Computed values

Within DFT-PBE, Au2Ge2Te5 in P-3m1 is found to have a lowest optical phonon at the zone centre (negative if imaginary) of -30.07 cm⁻¹.
A neutral missing Ge atom (v(Ge)) (next to 1 C) in Ge3Si3C2 in P3m1 (calculated in a cell of 32 atoms) was studied in DFT-PBEsol, where its density of states within about 0.4 eV of the Fermi level equals 0.150 states/eV per atom.
Within HSE06@PBE, a sheet of YOI in P4/nmm (1 layer) is found to have a computed smallest direct gap of 5.092 eV.
The (100) surface of ThGe2 in Cmmm (4.0 Å film) was studied in DFT-r2SCAN, where its density of states within about 0.2 eV of the Fermi level equals 0.948 states/eV per atom.